| formula | symmetry | system | functional | remark | result | experimental value |
|---|---|---|---|---|---|---|
| ordered Ge0.5Si0.5CrTe3 | #146 | two-dimensional structure, 2L | PBE+D3(BJ) | - | electron affinity 4.6 eV | - |
| TaTi3N4 | #164 | Vac_Ta^{0}, supercell size: 32 atoms | WC | - | density of states within about 0.4 eV of the Fermi level 0.592 states/eV per atom | - |
| NiAl5 | #65 | - | PBE | - | density of states within about 0.4 eV of the Fermi level 0.447 states/eV per atom | - |
| sphalerite (zinc sulfide) | - | Br_S, sublattice concentration 1/16 | WC | - | calculated widest gap near the Fermi level 2.198 eV; calculated gap between filled and empty levels 0.000 eV | undoped ZnS (zincblende, F-43m): band gap 3.8 eV (direct) |
| (110)-oriented zinc-blende gallium nitride surface | #216 | 11.3 Å thick layer | PBE | - | ionization energy 5.7 eV | GaN (P63mc): ionisation energy 7.5 eV (p-type; sum of electron affinity and band gap) |
| Hf3S2Se2Te2 | #12 | two-dimensional structure, 2L | r2SCAN+D3(BJ) | - | ionization energy 5.0 eV | - |
| (100)-oriented LaFeSi surface | #129 | 8.1 Å thick layer | r2SCAN | doubtful | density of states within about 0.2 eV of the Fermi level 0.974 states/eV per atom | - |
| Cd2V2O7 | C2/m | - | CHGNet 0.3.0 (machine-learned potential) | - | shear modulus (Hill average) 18.95 GPa; Young's modulus (Hill average) 52.18 GPa; Poisson's ratio (Hill average) 0.377; longitudinal speed of sound in a polycrystal 4.645 km/s; transverse speed of sound in a polycrystal 2.065 km/s; elastic Debye temperature 281.9 K | - |